Calculated properties

CdPdPt2O6 in Cmmm by DFT-r2SCAN => average electron effective mass 3.50 m0